DFT results

Formula & Symmetry & Functional & Bulk modulus of elasticity [GPa] \\
\hline
Ba$_4$CaNb$_3$O$_{12}$ & Im$\bar{3}$m, cubic & r2SCAN & 148 \\
Ba$_5$AuP$_2$O & Cmc2$_1$, orthorhombic & r2SCAN+rVV10 & 32.1 \\
NASICON-type RbSn$_2$(PO$_4$)$_3$ & - & r2SCAN & 57.8 \\
V$_3$MoGa$_2$C$_2$ & P3m1, trigonal & r2SCAN & 190 \\
Ca5V3O12(O2) & P63/m & r2SCAN & 61.1 \\
Ag2TeSeS2 & Cc & r2SCAN+rVV10 & 16.8 \\
AgPt$_2$O$_6$ & P$\bar{3}$1m, trigonal & r2SCAN & 109 \\
Mg2ZrPd3 & P4/mmm & r2SCAN & 110 \\